Calculated properties

compound; case; functional; remark; result
Si(100)-(2×1), with one H on each dimer atom; reaction Si-H* + Si(nPr)(OMe)3 → Si-OMe* + SiH(nPr)(OMe)2 (Si(nPr)(OMe)3 = trimethoxy(propyl)silane), 1.18 nm² cell; ωB97M-V//r2SCAN+rVV10; r2SCAN+rVV10 missed its lab check on barriers; "activation barrier (from the adsorbed state) 1.36 eV; transition-state energy (relative to the separated reactants) 0.75 eV"
a-Ga-Zn-O (cation ratio Ga:Zn = 1:2); "O atom (bonded to 4 Zn; 3.80 Å from the defect) at interstitial H (charge -1; as a hydroxyl; nearest metals Zn at 2.4 Å, Ga at 2.5 Å, Zn at 2.5 Å, Zn at 2.5 Å and Ga at 3.0 Å)"; LAK on r2SCAN geometries; "such values missed their lab check; a learned potential made the glass; metals trap two of the electrons, and in HSE06 such forms are almost never as stable as charge +1"; quadrupole coupling C_Q of ¹⁷O 1.62 MHz